tungsten(110)/lead fluoride (110) (fluorite structure) by r2SCAN+rVV10 (remark: this method failed a lab check: a work of adhesion's change between two substrates) => work of separation 1.34 J/m², work of adhesion (at most twice the metal's surface energy) 1.34 J/m², contact angle 131 degrees
Y3Si5(0001)/Si(111) interface with In substituted for Si, at a coverage of 1.3 × 10¹⁴ atoms cm⁻² by r2SCAN (remark: a nearly equal site gives another shift; an idealized interface; this method failed its lab check) => electron barrier 0.30 eV, hole barrier 0.48 eV
lithium(110)/dititanium nitride (110) (anti-rutile structure) by r2SCAN+rVV10 => work of separation 2.22 J/m², work of adhesion (at most twice the metal's surface energy) 1.10 J/m², contact angle 0 degrees, spacing 1.49 Å
tetragonal tungsten monoboride (001) deposited on tetragonal titanium aluminide (001) by r2SCAN+rVV10 => work of separation 5.73 J/m², shortest distance across 2.14 Å, contact potential -0.06 eV
trigonal Mg4Ta2O9(0001)/tetragonal germanium dioxide (101) interface by r2SCAN+rVV10 with HSE06 band edges => valence offset (film less substrate) 2.10 eV, conduction offset (film less substrate) 4.23 eV
a-HfO2 with an Al3Pt metal gate by r2SCAN (remark: a learned potential made the glass) => work function of the parted electrode 4.145 eV, unrelaxed work of separation 2.216 J/m²
Fm-3m TiN(100) on Fd-3m CoCr2O4(100) by r2SCAN+rVV10 with HSE06 band edges (remark: this method failed a lab check: a barrier's change between two metals on one substrate) => electron barrier 1.91 eV, hole barrier 1.94 eV
niobium(100)/1L tungsten diselenide by r2SCAN+rVV10 with HSE06 band edges (remark: this method failed a lab check: a barrier's change between two contacts, against spectra) => electron barrier 0.589 eV, hole barrier 1.16 eV
tetragonal InGaP2(100) [zincblende (110)]/cubic indium phosphide (110) interface by r2SCAN+rVV10 with dielectric-dependent hybrid r2SCAN band edges (remark: not checked against measurements) => valence offset (film less substrate) 0.01 eV, conduction offset (film less substrate) 0.37 eV
palladium diarsenide/germanium(111) Schottky contact by r2SCAN => interface energy 0.50 J/m²
cubic iridium(100) deposited on titanium dioxide (112) [I4_1/amd] by r2SCAN+rVV10 (remark: this method failed a lab check: work of separation) => work of separation 1.65 J/m²
α-Co2Si(001) deposited on hexagonal dihafnium sulfide (0001) by r2SCAN+rVV10 => work of separation 4.55 J/m², shortest distance across 2.36 Å, contact potential 0.29 eV